DFT results

Pd5CuSn2 in Pbam | r2SCAN meta-GGA | electronic DOS in a window of about ±0.4 eV centered on the Fermi energy 0.356 states/eV per atom
Ag4TeSe5 in I4/m, Bi substituting for Se (next to 5 Ag and 1 Te), 1 in 15 | HSE06 hybrid DFT | electronic DOS in a window of about ±0.4 eV centered on the Fermi energy 0.358 states/eV per atom
zeta′-Au₅Sn, Sb_Au (next to 9 Au and 3 Sn), on 1 of 20 sublattice sites | SG4 (remark: doubtful) | electronic DOS in a window of about ±0.4 eV centered on the Fermi energy 0.284 states/eV per atom
Sc₆CoNiIn₄ in I4/mmm | DFT (PBEsol) | electronic DOS in a window of about ±0.4 eV centered on the Fermi energy 0.696 states/eV per atom | spin polarization around the Fermi energy 5.90 % | excess enthalpy over a mechanical mixture of P4/mmm Sc₃CoIn₂ and P4/mmm Sc₃NiIn₂ 0.328 meV per atom
TaSn₂PtSe₈ in P3m1, Ga_Sn (site 2 of 2), dopant: Ga, 12.5% | optB86b-vdW | electronic DOS in a window of about ±0.4 eV centered on the Fermi energy 0.318 states/eV per atom
MoRh₂Zn in P4/mmm, neutral Zn_Mo, supercell size: 32 atoms | BLYP | electronic DOS in a window of about ±0.4 eV centered on the Fermi energy 0.593 states/eV per atom
Nb₄VC₅ in C2/m, S_C (next to 4 Nb and 2 V), on 1 of 15 sublattice sites | optB88-vdW | electronic DOS in a window of about ±0.4 eV centered on the Fermi energy 0.423 states/eV per atom
Ta₅Mo₃ in P4/mmm, neutral V_Ta (site 3 of 3), supercell size: 32 atoms | r2SCAN+SOC | electronic DOS in a window of about ±0.4 eV centered on the Fermi energy 0.926 states/eV per atom